Calculated properties

## strontium ruthenium cobalt silicide Sr2RuCoSi2 in P-4m2
DFT (r2SCAN) results
density of states within about 0.4 eV of the Fermi level: 0.541 states/eV per atom
shear modulus (Hill average): 30.17 GPa
Young's modulus (Hill average): 71.14 GPa
elastic constant C11: 138.4 GPa
elastic constant C12: 30.13 GPa
elastic constant C13: 14.53 GPa

## titanium cobalt germanide TiCo4Ge6, (100) film, slab thickness of about 9 Å, indexed in the ordered cell, Co atoms nearest the surface replaced with Pd
DFT (PBEsol) results
work function: 4.63 eV

## Ag3Cu in R-3m, (11-20) surface, 12.7 Å film
hybrid DFT (HSE06) results
density of states within about 0.2 eV of the Fermi level: 0.262 states/eV per atom

## Y4S3O4 in Amm2, neutral missing Y atom (site 1 of 3), relative to the pure elements, supercell of 33 atoms
DFT (r2SCAN) results
remark: doubtful
formation energy: 12.65 eV